DFT results

Compound; Case; Method; Remark; Average Re nearest-neighbor distance [Å]; Smallest first-neighbour distance around rhenium [Å]; Length of the longest bond between rhenium and its nearest neighbours [Å]; Re offset from the regular lattice position [Å]; Average first-nearest-neighbor (1NN) distance at the host site prior to substitution [Å]
InGaZnO4 (R3m) with Re on 11.1% of the Ga sites (1.4×10²¹ cm⁻³); crystal with Ga and Zn in separate layers, periodic array of neutral dopants, at the undoped r2SCAN lattice, site symmetry m; DFT (r2SCAN); "not checked against measurements; the cell's shape limits the site symmetry; another form is close in energy, and other methods may prefer it"; 2.054; 2.000; 2.218; 0.28; 1.932